When tetragonal Ag2SiTe4Zn [I-4, no. 82] is calculated with HSE06, the birefringence Δn (λ = 248 nm, HSE06 bands) is 0.556 and the HSE06 refractive index at 248 nm is 2.69.
We ran HSE06 on tetragonal FMnPSr [P4/nmm, no. 129] and found that its birefringence Δn (λ = 248 nm, HSE06 bands) is 0.315 and its HSE06 refractive index at 248 nm is 2.11.
When tetragonal InNaTe4Zn2 [I-42m, no. 121] is calculated with HSE06, the birefringence Δn (λ = 248 nm, HSE06 bands) is 0.351 and the HSE06 refractive index at 248 nm is 2.79.
When thortveitite (O7Sc2Si2) is calculated with HSE06, the birefringence Δn (λ = 248 nm, HSE06 bands) is 0.076 and the HSE06 refractive index at 248 nm is 1.87.
When stannite Cu2ZnSiTe4 [I-42m] is calculated with HSE06, the birefringence Δn (λ = 248 nm, HSE06 bands) is 0.069 and the HSE06 refractive index at 248 nm is 2.80.
We ran HSE06 on ZnBe2Te3 [Cc] and found that its birefringence Δn (λ = 248 nm, HSE06 bands) is 0.085 and its HSE06 refractive index at 248 nm is 3.98.
We ran HSE06 on wurtzite-stannite Cu2HgS4Si and found that its birefringence Δn (λ = 248 nm, HSE06 bands) is 0.119 and its HSE06 refractive index at 248 nm is 3.06.
We ran HSE06 on ZrSiO4 [I41/amd] and found that its birefringence Δn (λ = 248 nm, HSE06 bands) is 0.065 and its HSE06 refractive index at 248 nm is 2.04.
We ran HSE06 on wurtzite TeZn and found that its birefringence Δn (λ = 248 nm, HSE06 bands) is 0.026 and its HSE06 refractive index at 248 nm is 3.27.
We ran HSE06 on Cu2SiS3 [Cmc21] and found that its birefringence Δn (λ = 248 nm, HSE06 bands) is 0.619 and its HSE06 refractive index at 248 nm is 2.91.
We ran HSE06 on tetragonal Ga2SnTe [I-42d, no. 122] and found that its birefringence Δn (λ = 248 nm, HSE06 bands) is 0.110 and its HSE06 refractive index at 248 nm is 2.14.
We ran HSE06 on trigonal F6Ni2Sr [P-31m, no. 162] and found that its birefringence Δn (λ = 248 nm, HSE06 bands) is 0.011 and its HSE06 refractive index at 248 nm is 1.51.
When stannite Cu2CdSiTe4 [I-42m] is calculated with HSE06, the birefringence Δn (λ = 248 nm, HSE06 bands) is 0.305 and the HSE06 refractive index at 248 nm is 2.63.